DFT results

| crystal | symmetry | method | average Ga-site bond length (2 nearest neighbors) [angstrom] |
|---|---|---|---|
| Sr2SnGaSi | Pm, No. 6 | r2SCAN | 2.415 |